Calculated properties

compound  space group  method  result  measured
tetragonal potassium tetrabromopalladate (K₂PdBr₄)  P4/mmm  DFT-PBEsol  enthalpy of formation -1.29 eV/atom  formation enthalpy = -938.1 kJ/mol (298 K)
tetragonal K₅NaAu₂O₂  I4/mmm  MACE-MPA-0 (machine-learned potential)  K0 21 GPa  -